First-principles data

Formula	Case	Theory	Remark	Result
hydrolytic scission of the Si–N linkage of SiF₃-NHSiH₃, a molecular model of silicon nitride, facilitated by F⁻ in aqueous medium	3 further explicit waters, etchant at 1 mol/L, an alternative to the lowest path found, associative path	LC-ωPBE-D3(BJ)/SMD//B3LYP-D4	this method missed its lab check; ωB97M-V's Si-N barriers are far below those from measured etch rates	effective activation Gibbs energy at 25 °C (maximum rise above the lowest preceding minimum, reactants included) 28.1 kJ mol⁻¹
aqueous-phase Ge–Ge cleavage reaction of GeH₂(OH)-GeH₃ (a cluster model for Ge) with F⁻	3 further explicit waters, etchant at 1 mol/L, a second alternative to the lowest path found, associative path	ωB97M-V/SMD//B3LYP-D4	this method missed its lab check; rough, as a constrained structure stands in for a saddle; ωB97M-V's barriers for Ge and SiGe are far above those from measured etch rates	effective activation Gibbs energy at 25 °C (maximum rise above the lowest preceding minimum, reactants included) 127.3 kJ mol⁻¹
HF-promoted Si–N hydrolysis of the silicon nitride model cluster SiF₃-NHSiH₃ in water	3 further explicit waters, etchant at 1 mol/L, an alternative to the lowest path found, associative path	ωB97M-V/SMD//B3LYP-D4	this method missed its lab check; rough, as a constrained structure stands in for a saddle; ωB97M-V's Si-N barriers are far below those from measured etch rates	effective activation Gibbs energy at 25 °C (maximum rise above the lowest preceding minimum, reactants included) 74.4 kJ mol⁻¹
Si-N cleavage in SiH(NH₂)₂-NHSiH₃ (cluster model of H-rich nitride or polysilazane, etchant: HF₂⁻, solvent: water)	3 further explicit waters, etchant at 1 mol/L, associative path	LC-ωPBE-D3(BJ)/SMD//B3LYP-D4	this method missed its lab check; probably overstates the barrier, as another protonated group would leave first; ωB97M-V's Si-N barriers are far below those from measured etch rates	effective activation Gibbs energy at 25 °C (maximum rise above the lowest preceding minimum, reactants included) 71.4 kJ mol⁻¹; per-bond log10 TST rate (rate in s⁻¹) for 1 M etchant at T = 25 °C 0.3
the aqueous cleavage of the Si-Ge bond of Si(OSiH3)2(GeH3)-GeH3 (a cluster model of SiGe under its native oxide) by water	3 further explicit waters, in pure water, direct path with no adduct	LC-ωPBE-D3(BJ)/SMD//B3LYP-D4	this method missed its lab check; ωB97M-V's barriers for Ge and SiGe are far above those from measured etch rates	effective activation Gibbs energy at 25 °C (maximum rise above the lowest preceding minimum, reactants included) 87.0 kJ mol⁻¹; log10 of the reaction rate per bond in 1/s from the Eyring equation for pure water at 25 °C -2.5
the aqueous cleavage of the Si-N bond of Si(NH2)F2-N(SiH3)2 (a cluster model of silicon nitride) by acid hydrolysis with H3O⁺	3 further explicit waters, etchant at 1 mol/L, associative path	ωB97M-V/C-PCM//B3LYP-D4	this method missed its lab check; ωB97M-V's Si-N barriers are far below those from measured etch rates	effective activation Gibbs energy at 25 °C (maximum rise above the lowest preceding minimum, reactants included) 31.3 kJ mol⁻¹; per-bond log10 TST rate (rate in s⁻¹) for 1 M etchant at T = 25 °C 7.3
the aqueous cleavage of the Ge-Te bond of GeH2(OH)-TeGeH3 (a cluster model of GeTe) by H3PO4	3 further explicit waters, etchant at 1 mol/L, direct path with no adduct	ωB97M-V/C-PCM//B3LYP-D4	this method missed its lab check; the vibrations don't confirm a saddle	effective activation Gibbs energy at 25 °C (maximum rise above the lowest preceding minimum, reactants included) 79.8 kJ mol⁻¹; per-bond log10 TST rate (rate in s⁻¹) for 1 M etchant at T = 25 °C -1.2
the aqueous oxidation of the Ge-Si bond of Ge(SiH3)(OH)2-SiH3 (a cluster model of SiGe) by H2O2 with HF	3 further explicit waters, etchant at 1 mol/L, its parts already together, multistep oxidation	ωB97M-V/C-PCM//B3LYP-D4	this method missed its lab check; ωB97M-V's barriers for Ge and SiGe are far above those from measured etch rates	effective activation Gibbs energy at 25 °C (maximum rise above the lowest preceding minimum, reactants included) 62.5 kJ mol⁻¹; base-10 logarithm of the per-bond Eyring rate in s⁻¹ at 25 °C and a pre-associated etchant concentration of 1 mol L⁻¹ 1.9